Calculated properties

| Crystal | Space group | Case | Method | Remark | Result |
|---|---|---|---|---|---|
| otherwise Cl-covered Si(001)-2×1 | - | reaction C2H2(g) → C2H2* (addition to dangling bonds; one C atom bonds to each site) at the two atoms of one dimer (bare Si and bare Si), 2.36 nm² cell | HSE06-D3(BJ)//r2SCAN+rVV10 with a ωB97M-V cluster correction | r2SCAN+rVV10 missed its lab check on barriers | energy barrier relative to the adsorbed reactants 0.00 eV; ΔE‡ relative to separated reactants -0.75 eV; E_a (reverse) 2.49 eV |
| a 3-atom W cluster on α-cristobalite SiO2(101) with 2.4 OSiMe3 and 2.4 OH per nm² | - | lowest form found, unreacted with the surface | r2SCAN+rVV10 | this method missed its lab check; may include a change of the surface itself; an atom lies within the surface; rests on an intact structure that is metastable against reacting with the surface | −E_form per atom of the adsorbed cluster, relative to isolated adatoms (positive = stable) 2.81 eV; detachment energy of one atom to an isolated adatom 4.35 eV; excess energy per atom relative to the bulk metal 5.01 eV; per-atom atomization energy of the supported cluster, to free atoms and the bare surface 3.34 eV |
| first TS for cleaving the Si-N bond of a Si(NH2)F2-N(SiH3)2 silicon nitride cluster with HF in the presence of HCl, in aqueous solution | - | 3 further explicit waters, etchant at 1 mol/L, its parts already together, associative path; at this point: Si-F forms and H transfer | ωB97M-V/SMD//B3LYP-D4 | - | Wiberg bond order between the central Si and the leaving N 0.84; IAO charge on the central Si atom 1.97 e; IAO partial charge of the leaving nitrogen atom -1.34 e; Wiberg bond index of the forming Si–F bond 0.14 |
| tetragonal ordered In0.5Al0.5P | P-4m2 | Ni(i) center | r2SCAN with HSE06 band edges | a lower state may be missing; less sure for a partly filled d or f shell | trap level E_t − E_v (+/0) 0.70 eV; trap depth E_c − E_t (+/0) 1.57 eV |
| β-Si3N4(0001) surface with 6.0 NH2 groups and 6.0 NH groups per nm² | - | etch step (*N)SiF3 + HCl(g) + NH3(g) → *NH + NH3(g) + SiClF3(g) (HCl breaking the last Si-N back bond, with NH3 as the proton's relay; once the site has reacted with 2 HF), 1.50 nm² supercell | HSE06-D3(BJ)//r2SCAN+rVV10 | not checked against measurements | ΔE_rxn with reactants and products at infinite separation -0.13 eV; ΔE_rxn from isolated reactants to adsorbed products (before desorption) -1.52 eV; E_des (both gaseous products together) 1.39 eV |
| amorphous HfO2 bearing 6.7 OH groups per square nanometer | - | Cl atom (bonded to Si, and to Hf of the surface; one of 2 alike) of intact adsorbed SiMe2Cl2, surface coverage 0.84 nm⁻² | r2SCAN ΔSCF on r2SCAN+rVV10 geometries | not checked against measurements; one small patch, and a learned potential made the glass; at best metastable, as a reacted form is lower; a bond of the surface opens | core-level Cl 2p3/2 binding-energy shift (relative to Cl bonded to Si in gaseous SiMe2Cl2) -2.89 eV; initial-state part of the Cl 2p3/2 shift (relative to Cl bonded to Si in gaseous SiMe2Cl2) -1.27 eV; final-state (screening) part of the Cl 2p3/2 shift (relative to Cl bonded to Si in gaseous SiMe2Cl2) -1.62 eV |
| oxygen interstitial (O_i) in the vicinity of the bixbyite In2O3(001)–amorphous Al2O3 interface | - | 0.4 Å into the amorphous Al2O3 from interface 2, bonded to 2 Al + 1 In at charge +2, bonded to 4 Al at charge -2, Fermi level at the VBM of bixbyite In2O3, against O2 molecules | HISS | one site in one model; the defect moves or rebonds away from this site; its depth differs with its charge; not checked against measurements | E_f (q = +1) -0.34 eV; E_f (q = -1) 4.30 eV |
| amorphous In-Ga oxide (In:Ga = 1:5) | - | In atom (with a share of the trapped electrons; neighbours O at 2.11, 2.19, 2.24 and 2.30 Å; nearest metal Ga at 2.62 Å; 3.51 Å from the defect) at an O vacancy holding one H (charge -1; as H on metal; the missing O was bonded to 3 Ga; nearest metals Ga at 1.9 Å, Ga at 2.1 Å, Ga at 2.2 Å, Ga at 3.2 Å and Ga at 3.3 Å) | HSE06 on r2SCAN geometries | such values missed their lab check, which had only other elements; a learned potential made the glass; metals trap two of the electrons, and in HSE06 such forms are almost never as stable as charge +1 | C_Q(¹¹⁵In) 362 MHz; asymmetry parameter of the nuclear quadrupole interaction 0.36 |
| HfZrO4 | Pc | La on Zr's site next to W on Hf's site, polar orthorhombic phase, Hf and Zr in alternate (001) planes, charge 0, spin 1/2, about C1 symmetry, nucleus: Zr with 7 O at 2.03 to 2.26 Å, 3.48 Å from the atom with the most spin | DD-PBE0 on HSE06 geometries | hardly checked against measurements for such a metal; the isotropic part lacks core polarization | b(⁹¹Zr) (axial hf coupling, A∥ = a + 2b) -0.42 MHz |
| AlN | - | Zr(Al)-Mg(Al) complex, lowest-energy configuration for each charge state | r²SCAN | not checked against measurements | trap level E_t − E_v (0/−) 4.50 eV; pressure coefficient of ε(0/-1) − E_V 9 meV/GPa; ∂(E_CBM − ε(0/-1))/∂P 33 meV/GPa |
| Li/B co-doped zinc-blende ZnO (25% Li and 25% B, as fractions of cation sites) | - | no applied stress, one SQS realization with cell contents Zn24Li12B12O48 | r2SCAN+rVV10 | - | effective coordination of O atoms 2.1; average bond length of O 1.567 Å |
| monoclinic Ga2O3 | - | Sr(Ga) center, charge 0, spin 1/2, on the Ga site with 6 O at a mean 2.00 Å, about C1 symmetry, nucleus: O with 2 Ga at 1.90 to 2.09 Å and 1 Sr at 2.39 Å, with the most spin | DD-PBE0 on HSE06 geometries | a lower, rearranged state exists | ¹⁷O Fermi contact term -87.9 MHz; ¹⁷O anisotropic hfi parameter (A∥ − a)/2 -103 MHz; quadrupolar coupling constant χ of oxygen-17 -10.7 MHz; Voronoi spin population of the atom 0.669 electrons |